reaction Ir(C2H4)2(Cp)* → Ir(cyclo[CCHCHCHCH])(C2H4)2* + H* on Ir(211) precovered with 7.7 O per nm², periodic surface cell of 1.82 square nanometres
functional: r2SCAN+rVV10//rev-vdW-DF2
remark: the same calculation in rev-vdW-DF2 missed its lab check on clean surfaces' barriers; any barrier to entering the layer is left out
saddle-point energy with respect to the gaseous reactant: -1.61 eV

amorphous oxide of In and Ga in the atomic ratio 2:1, O atom (bonded to 3 In and 1 Ga; 3.25 Å from the defect) at an O vacancy (charge 0; the missing O was bonded to 2 In and 2 Ga; nearest metals In at 1.8 Å, Ga at 1.8 Å, In at 2.1 Å, Ga at 2.3 Å and Ga at 3.7 Å)
functional: HSE06 on r2SCAN geometries
remark: such values missed their lab check; a learned potential made the glass
¹⁷O quadrupolar coupling constant C_Q: 2.50 MHz

amorphous mixed oxide of indium, gallium and zinc in the atomic proportions 2:3:1, Ga atom (bonded to 4 O at 1.86 to 1.91 Å), quenched, defect-free, sample ID 8
functional: r2SCAN with semicore states
remark: such values missed their lab check; a learned potential made the glass
C_Q(⁷¹Ga): -12.1 MHz

silicon carbodiimide nitride (Si$_2$CN$_4$) (Aea2, #41), Pb$_{\mathrm{Si}}$
functional: DD-RSH-CAM
remark: this charge state isn't settled
nearest-neighbour Pb–N distance, charge state +1: 2.03 Å
Pb dopant offset from the lattice site at q = +1: 0.50 Å
nearest-neighbour Pb–N distance, charge state 0: 2.05 Å
Pb dopant offset from the lattice site at q = 0: 0.32 Å
nearest-neighbour Pb–N distance, charge state -2: 2.27 Å
Pb dopant offset from the lattice site at q = -2: 0.87 Å

an intermediate of the gas-phase oxidative addition RhCp + PH3 → RhH(PH2)Cp, triplet, with both the old and the new bonds
functional: ωB97M-V//ωB97X-D3(BJ)
remark: not checked against measurements
H(298 K) − ΣH(free reactants, 298 K): -99.0 kJ/mol

amorphous mixed oxide of indium, gallium and zinc in the atomic proportions 5:1:6, O atom (bonded to 1 In, 1 Ga and 2 Zn; 3.39 Å from the defect) at an O vacancy holding two H (charge +2; as one H on metal and a hydroxyl; the missing O was bonded to 4 Zn; nearest metals Zn at 1.9 Å, Zn at 1.9 Å, Zn at 2.0 Å, Zn at 2.0 Å and Ga at 3.6 Å)
functional: r2SCAN meta-GGA
remark: such values missed their lab check; a learned potential made the glass
¹⁷O quadrupolar coupling constant C_Q: -1.38 MHz
quadrupolar asymmetry: 0.59

HfO$_2$-on-SiO$_2$ double layer on Si(110), Si dangling bond (backed by three Si, a centre of the Pb family) near the interface, 0.8 Å into the Si from interface 4, the lower (110) face of Si against SiO2, total charge 0, reaction: Si• + H2 → Si-H + H
functional: r2SCAN+rVV10 + transition-state theory with a kT/h prefactor
remark: one path at one site in one model; the released atom ends up bonded, not free; the same calculation in HSE06 missed its lab check
log10(k$_{forward}$ [s⁻¹]), ZPE included, at 125 °C: 7.2
log10(k$_{forward}$ [s⁻¹]), ZPE included, at 400 °C: 9.8
log10 k$_r$ (s⁻¹, ZPE-corrected, T = 125 °C): 8.0
log10 k$_r$ (s⁻¹, ZPE-corrected, T = 400 °C): 10.2

vitreous LaAlO$_3$, reaction La-O + HBr → La-Br + H-O of one molecule with one La-O bond, at one 2.32 Å bond picked for a low product, with the attacked La bonded to 6 O, and the leaving O to 4 La at angles of 108°, 112° and 126° to the bond, before the molecule comes
functional: r2SCAN+rVV10
remark: a learned potential made the glass
partial charge of the attacked lanthanum from Bader analysis: 2.14 e
Bader charge of the leaving oxygen: -1.37 e

gas-phase ligand exchange between RhCl3 and SiH(CH3)3 to form RhHCl2 and SiCl(CH3)3
functional: transition-state theory with Eckart tunneling on PBE0-D3(BJ)//ωB97X-D3(BJ)
remark: not checked against measurements; in ωB97M-V at 300 °C it's limited by collisions, so only an upper bound; a ground state's spin is unsure; needs a change of spin, so may be far slower; overstated, as the saddle lies below the reactants
log10 k (k in cm³ molecule⁻¹ s⁻¹, 100 °C, singlet path, high-pressure limit): -9.5
log10 k (k in cm³ molecule⁻¹ s⁻¹, 200 °C, singlet path, high-pressure limit): -9.5
log10 k (k in cm³ molecule⁻¹ s⁻¹, 300 °C, singlet path, high-pressure limit): -9.4
log10 k (k in cm³ molecule⁻¹ s⁻¹, 400 °C, singlet path, high-pressure limit): -9.4

amorphous Ga-Zn oxide (Ga:Zn = 1:5), H atom (neighbours Zn at 1.70 Å (which has 3 O), Zn at 1.71 Å (3 O); nearest O at 2.88 and 2.88 Å) at an O vacancy holding two H (charge 0; as two H on metals; the missing O was bonded to 1 Ga and 3 Zn; nearest metals Ga at 1.8 Å, Zn at 2.0 Å, Zn at 2.7 Å, Zn at 2.8 Å and Zn at 3.1 Å)
functional: r2SCAN meta-GGA
remark: such values missed their lab check, which had only other elements; a learned potential made the glass
²H quadrupole coupling constant C_Q: 0.051 MHz
quadrupolar asymmetry: 0.51

β-Si$_3$N$_4$(0001) with a mixed termination of 6.0 NH$_2$ nm⁻² and 6.0 NH nm⁻², etch step (*N)2(*NH)Ti(NH2) + HF(g) → (*N)2(*NH)TiF + NH3(g) (HF replacing NH2; Ti in place of the reacting Si atom), lateral cell size: 1.50 nm²
functional: HSE06-D3(BJ)//r2SCAN+rVV10
remark: r2SCAN+rVV10 missed its lab check on barriers; a higher saddle may lie on the way; the saddle covers only a later part of the step; the saddle covers only part of the step
reverse barrier from the adsorbed products: 0.29 eV

amorphous oxide of In and Ga in the atomic ratio 1:2, In atom (bonded to 5 O; 3.35 Å from the defect) at interstitial H (charge +1; as a hydroxyl; nearest metals Ga at 2.4 Å, In at 2.6 Å, In at 2.7 Å, In at 2.9 Å and Ga at 3.1 Å)
functional: r2SCAN meta-GGA
remark: not checked against measurements; a learned potential made the glass; without the cell's charged background, about 0.2 eV higher per unit of positive charge; with the core hole its sign may differ
In 1s binding energy shift in the initial-state approximation, relative to the In mean in the pristine film: 0.51 eV
defect-induced initial-state shift in the In 1s binding energy of the same atom: 0.24 eV

hydroxylated α-cristobalite SiO$_2$(101) (single silanols, 4.9 OH/nm²), band of the Mo-O stretch of O bonded to Mo and Si (mixed with the Si-O stretch of O bonded to Mo and Si; one mode per cell) at the reacting site after the step O-MoCl4* + AlMe3 → O-MoMeCl3* + AlMe2Cl (earlier: MoCl5 binds at O-H and loses Cl as HCl), slab model with a cell area of 1.6 nm²
functional: r2SCAN+rVV10
remark: such values missed their lab check in r2SCAN+rVV10; the product may have lower forms
harmonic vibrational frequency: 981 cm-1
harmonic frequency with H replaced by D: 982 cm-1

V2N (P-31m), Sb on N's site, the lowest of the inequivalent sites
functional: RPBE on r2SCAN geometries
remark: not checked against measurements
defect formation energy of dissolved Sb, chemical potentials set by bulk Sb and N$_2$: 8.17 eV

surface dissociation step CHNH$_2$* + * → CNH$_2$* + H* on Co/Si-terminated CoSi$_2$(110)
functional: harmonic transition-state theory on r2SCAN+rVV10//rev-vdW-DF2
remark: the same calculation in rev-vdW-DF2 missed its lab check on barriers
200 °C forward rate constant, log10(k/s⁻¹): 4.2
300 °C forward rate constant, log10(k/s⁻¹): 5.9
400 °C forward rate constant, log10(k/s⁻¹): 7.1
log10(k$_{rev}$/s⁻¹) at 300 °C, per site at unit coverages: 8.2

gallium nitride (GaN) (P6$_3$mc, #186), substitutional P on the N site at a pure-edge threading dislocation (b = a), Burgers vector 1/3⟨11-20⟩, line along [0001], glide plane (1-100), core structure: 8 ring, one defect per 10.4 Å of line
functional: r2SCAN meta-GGA
remark: this method missed its lab check in Si; the clean core has a lower form, which was corrected for; the core shifts or is rebuilt, so it depends on the defects' spacing
dislocation binding energy for a Fermi level 0.5 eV above the valence band maximum, positive if attractive: 3.79 eV
dislocation binding energy for a Fermi level 2.03 eV above the valence band maximum, positive if attractive: 3.24 eV

reaction H2* → 2 H* on Al/Ir-terminated IrAl(110) precovered with 3.9 Al per nm², periodic surface cell of 1.02 square nanometres
functional: r2SCAN+rVV10//rev-vdW-DF2
remark: not checked against measurements
energy of reaction with all species adsorbed separately: -1.47 eV

C (Fd-3m), Al on C's site next to a vacancy of C, net spin 1 μB at charge -2 and 0 μB at charge -3
functional: HSE06 hybrid DFT
remark: an unsure charge correction; such values missed their lab check
0 K emission peak width (FWHM) for capture of a CBM electron by the -2 charge state: 0.17 eV
emission linewidth at 0 K for hole capture by the -3 charge state: 0.17 eV

aminated monoclinic HfO$_2$(001) with 3.8 bridging NH$_2$ and 3.8 bridging OH per nm², band of the rock of NH2 bonded to two Hf (2 modes per cell) at the reacting site after the step N-H* + HfCl4 → N-HfCl3* + HCl, slab model with a cell area of 1.1 nm²
functional: r2SCAN+rVV10
remark: such values missed their lab check in r2SCAN+rVV10; the product may have lower forms; less sure, as it couples to atoms that were held
ω$_{harm}$ (intensity-weighted mean): 580 cm-1
harmonic frequency with H replaced by D: 464 cm-1

hydrogenated amorphous silicon-carbon alloy (a-SiC:H) with 42 at.% H (model composition Si$_{40}$C$_{44}$H$_{60}$), reaction Si-C + HCl → Si-Cl + H-C of one molecule with one Si-C bond, at a single 1.88 Å bond chosen to give a low transition state, with the attacked Si bonded to 3 C and 1 Si and the departing C bonded to 2 H and 2 Si at 111°, 111° and 112° to the bond
functional: r2SCAN+rVV10
remark: the glass is a bond-switching model
zero-point vibrational energy correction for the pre-reactive complex with respect to the separated molecule and glass: 0.05 eV
zero-point vibrational energy (ZPVE) correction to the saddle-point energy relative to the free molecule and the gas-free glass: 0.02 eV
zero-point vibrational energy correction to the reaction energy (isolated molecule and bare glass as reactants): 0.15 eV

amorphous mixed oxide of indium, gallium and zinc in the atomic proportions 2:1:2, In atom (bonded to 5 O at 2.05 to 2.36 Å), quenched, defect-free, sample ID 5
functional: LAK on r2SCAN geometries
remark: such values missed their lab check, which had only other elements; a learned potential made the glass
¹¹⁵In NQCC (C_Q): 198 MHz

clean GaP(110) surface, etch step *PH2 + *PH → *P + PH3(g) (PH3 forming from PH2 and a neighbouring PH; once the site has reacted with 3 HBr), lateral cell size: 1.25 nm²
functional: rev-vdW-DF2//r2SCAN+rVV10
remark: not checked against measurements; a better way to the gas may need less; the initial surface may have a lower form
largest forward energy span between any two states of the reaction profile, including desorption: 1.90 eV

ZnF$_2$(110), ligand transfer F* + AlCl(CH3)2 → CH3* + AlFCl(CH3), which hands CH3 to a top Zn atom (originally bonded to 5 F; already with 1 CH3 in place of as many F), in-plane supercell area: 1.65 nm2
functional: RPBE//r2SCAN+rVV10
remark: r2SCAN+rVV10 missed its lab check on barriers; a higher saddle may lie on the way; a lower path may exist; the barrier may be largely the molecule's release from another site
barrier height measured from the adsorbed state: 1.65 eV
transition-state energy vs. reactants at infinite separation: 0.70 eV
reverse barrier from the adsorbed products: 1.00 eV

amorphous oxide of Ga and Zn in the atomic ratio 5:1, Ga atom (bonded to 4 O at 1.81 to 1.86 Å) (the highest in coupling of 3 such), quenched, defect-free, sample ID 8
functional: r2SCAN with semicore states
remark: such values missed their lab check; a learned potential made the glass
C_Q(⁷¹Ga): 12.0 MHz

α-alumina, Y$_{\mathrm{Al}}$-C$_{\mathrm{O}}$ associate, charge -1, spin 1/2, about C1 symmetry, nucleus: C with 3 Al at 1.89 to 1.96 Å and 1 Y at 2.20 Å, part of the defect and with the most spin
functional: r2SCAN on HSE06 geometries
remark: in a test radical the isotropic part was over 25% off the all-electron value
A$_{iso}$(¹³C): 96.0 MHz
b(¹³C) (where A∥ = a + 2b): 67.4 MHz

initially bare Mo(211), after adsorbing 12.4 Br per nm², reaction Br(g) → Br(surface), 0.97 nm² cell
functional: RPBE//r2SCAN+rVV10
remark: r2SCAN+rVV10 missed its lab check; a rebuilt layer, which a real surface needn't reach; r2SCAN+rVV10's magnetism here may be an artefact
mean energy change of the reaction on going from zero to this coverage: -2.52 eV

untwisted (0°) bilayer GaS under in-plane interlayer translation from AbbA BccB to AbbA CaaC, P = 2 GPa along the layer normal, ABC notation starting at the bottom, uppercase for anion sites
functional: optB86b-vdW
remark: the same calculation in r2SCAN+rVV10 missed its lab check
width of a shear domain wall in the Frenkel–Kontorova model: 2.95 nm

rutile TiO2 (P42/mnm), Ir on Ti's site, charge +1, spin 1, about D2h symmetry, nucleus: O with 3 Ti at 1.94 to 1.98 Å, 3.56 Å from the atom with the most spin, mean of 4 alike
functional: PBEsol on HSE06 geometries
¹⁷O isotropic hyperfine coupling constant: -0.98 MHz
¹⁷O anisotropic HFCC A$_{aniso}$ (A∥ = A$_{iso}$ + 2A_aniso): -0.43 MHz
¹⁷O NQCC: 1.10 MHz
spin density integrated over the atom's Voronoi cell: 0.010 electrons

bare cubic TaN(100), distorted, surface Ta atom (bonded to 5 N, and to Br of the adsorbate; 0.5 Å below the adsorbate-free surface's top heavy atom; one of 2 alike) beside reacted Br2 (split into 2 × Br (on Ta)), coverage 0.65 per nm²
functional: r2SCAN on r2SCAN+rVV10 geometries
remark: the thin slab distorts; the surface is metastable, as it has a lower form; other products may be lower
ground-state partial charge on Ta from Bader analysis: 1.94 e
Bader charge of Ta with the core hole (hole charge included): 1.43 e

amorphous GeS2, one HCl molecule, at one cell's bottleneck, in a ring of 12 Ge and 12 S atoms, centred 2.68 Å from the nearest atom of the undisturbed glass, closest contact H to S 2.26 Å, at the transition state
functional: r2SCAN+rVV10
remark: a learned potential made the glass; for the intact gas, which may also react with the glass; the top is approximate, as no saddle converged
largest harmonic wavenumber of the guest species with the host immobilized: 2700 cm-1
harmonic vibrational frequency of the guest's 2nd highest mode with the glass atoms frozen: 400 cm-1
guest harm. vib. freq. (3rd highest, glass fixed): 160 cm-1
harmonic wavenumber ν̃ of the 4th highest guest mode in a rigid glass matrix: 150 cm-1
harmonic wavenumber ν̃ of the 5th highest guest mode in a rigid glass matrix: 110 cm-1

amorphous In-Zn oxide (In:Zn = 1:5), In atom (neighbours O at 2.11, 2.12, 2.12, 2.22 and 2.25 Å; nearest metal Zn at 3.07 Å; 3.85 Å from the defect) at an O vacancy holding one H (charge 0; as H on metal; the missing O was bonded to 1 In and 3 Zn; nearest metals Zn at 1.7 Å, Zn at 2.0 Å, Zn at 2.2 Å, In at 2.7 Å and Zn at 3.2 Å)
functional: HSE06 on r2SCAN geometries
remark: a learned potential made the glass
s-orbital spin population in the atom's PAW sphere: 0.002 electrons
p-orbital spin population in the atom's PAW sphere: 0.003 electrons
d contribution to the atomic spin moment inside the PAW sphere: 0.001 electrons

magnesium oxide (MgO), Li$_{\mathrm{Mg}}$-B$_{\mathrm{Mg}}$ associate, charge 0, atom: O with 1 B at 1.40 Å, 4 Mg at 2.17 to 2.47 Å and 1 Li at 2.23 Å, 1.4 Å from the defect
functional: r2SCAN meta-GGA
ground-state q$_{Bader}$(O): -1.66 e
change in O Bader charge relative to the perfect crystal: 0.01 e